Simulation summary

r²SCAN run on RbCuC2 (P42/mmc), neutral Rb interstitial, 32-atom cell finished: maximum host-atom displacement = 0.538 Å
r²SCAN run on YSc2Al (P4mm) finished: a = 3.368 Å, unit-cell edge length c = 8.588 Å, density = 3.508 g/cm³, mean nearest-neighbour distance = 3.082 Å, smallest interatomic separation = 2.963 Å
PET-MAD-S 1.6 (machine-learned potential) run on In5Al3As8 (P222), neutral Al-on-In antisite (site 4 of 4), 32-atom cell, from the pure elements finished: formation energy = -0.37 eV
LDA run on Ba2GaBi5 (I4mm), Sb dopant on a Bi site (12-fold site), site fraction 1/20 (remark: doubtful) finished: average DOS within approximately ±0.4 eV of the Fermi level = 0.452 states/eV per atom
HSE06 run on CaMnF6 (Fm-3m), Na dopant on a Ca site, site fraction 1/4 finished: calculated widest gap in the density of states around E_F = 4.504 eV, calculated energy gap between occupied and unoccupied states = 0.000 eV, net μ_spin per cell = 11 μ_B, largest local spin magnetic moment μ_spin = 2.860 μ_B
r2SCAN+D4 run on MgCd2ZnS4 (I-4), neutral Zn-on-Cd antisite (site 2 of 2), 32-atom cell, from the pure elements (remark: doubtful: it includes the strain energy of another functional's geometry) finished: formation energy = -0.15 eV
PBEsol run on inverse Heusler Fe2CoAl, (110) surface, 4.0 Å thick film finished: electron work function = 4.82 eV
PET-MAD-S 1.6 (machine-learned potential) run on Ga2AlP2Sb (Imm2) finished: formation energy = -0.41 eV per atom
HSE06 run on Sr2SnO2S2 (C2/m) finished: a = 12.16 Å, b lattice parameter = 3.826 Å, unit-cell edge length c = 7.006 Å, density = 4.647 g/cm³, mean nearest-neighbour distance = 2.291 Å, cell angle beta (conventional cell) = 121.2 deg
HISS run on CdSiN2 (Pna21), (010) surface, 13.3 Å thick film finished: IP = 6.59 eV
HSE12s run on MgAgP (F-43m), (110) surface, 10.7 Å thick film finished: calculated E_g = 0.69 eV
LDA run on TaZn3 (P63/mmc), (0001) surface, 11.1 Å thick film finished: electron work function = 4.55 eV
PBEsol run on BeCd3Te4 (I-42m) finished: calculated E_g = 1.17 eV
LDA run on UIr2Ge2 (I4/mmm), Ru substituting for Ir, 1 in 10 (remark: not the ground state) finished: average DOS within approximately ±0.4 eV of the Fermi level = 1.636 states/eV per atom, spin polarization ratio near the Fermi energy = 63.88 %, net μ_spin per cell = 10.45 μ_B, largest local spin magnetic moment μ_spin = 1.874 μ_B
r2SCAN+SOC run on Zr6PdTe2 (P-62m), (10-10) surface, 13.3 Å thick film finished: electron work function = 3.68 eV
PBEsol+D3 run on BaLaNO (R3m), (11-20) surface, 9.4 Å thick film finished: calculated minimum direct band gap = 0.939 eV
LDA run on TiMo2 (P-3m1), (0001) surface, 8.3 Å thick film finished: electron work function = 4.18 eV
PBEsol+DMFT run on CrNi3Te4 (P-43m), neutral Ni antisite on the Cr site, 32-atom simulation cell finished: long-time d-shell moment in the paramagnet (maximum over sites) = 0.646 μ_B, largest instantaneous d-shell magnetic moment = 2.255 μ_B
r2SCAN+rVV10 run on HfTeSe4, Br substituting for Se (next to 2 Hf and 1 Te) in a sheet, 1 in 24 (remark: doubtful) finished: electron work function = 4.51 eV
PBEsol run on Cd2ZnTe3 (P1), As dopant on a Te site (site 6 of 6), site fraction 1/12 finished: substitutional energy = 1.28 eV
r²SCAN run on Mg2SiGeO6 (C2/m) finished: formation energy = -2.56 eV per atom
rev-vdW-DF2 run on Mg2PdAl (P63/mmc), (0001) surface, 17.2 Å thick film finished: average DOS within approximately ±0.2 eV of the Fermi level = 0.321 states/eV per atom
r2SCAN+SOC run on YZrZn2 (P4/mmm), (110) surface, 7.2 Å thick film finished: surface energy = 1.36 J/m^2
HISS run on MgCN2 (R-3m), (10-10) surface, 4.7 Å thick film finished: electron affinity = 3.36 eV